Rh3Pt(110) in P4/mmm, no. 123, film 7.6 angstroms in thickness | PBEsol | E_surf 2.7 J/m2
Ti5Au2Al in I4/mmm, no. 139 | PBEsol | stiffness matrix element C33 182.9 GPa | stiffness matrix element C44 92.22 GPa | Poisson's ratio (Hill) 0.303 | aggregate compressional wave velocity V_P 5.037 km s⁻¹ | isotropic aggregate V_S 2.675 km s⁻¹ | θ_D from the mean sound velocity 351.6 K